With r2SCAN, we obtain for the (1 1 6) surface of tetragonal As2Cr3O2Sr2 (I4/mmm) (terminated by a half layer of Sr2O2, with Cr2.5As2 (out of Cr3As2) and Sr2O2 beneath) a work function of 3.14 eV.
Calculations on the (101) surface of TaFeGe (Pnma) (ending in TaGe over Ta) with r2SCAN yield a work function of 4.33 eV.
With r2SCAN, we obtain for the (001) surface of LaFe2AsN (Cmcm) (ending in Fe over N) a work function of 4.18 eV.
Calculations on the (0001) surface of hexagonal Ni5P2 (P6_3cm) (terminated by 3 Ni, with P beneath) with r2SCAN yield a work function of 4.38 eV.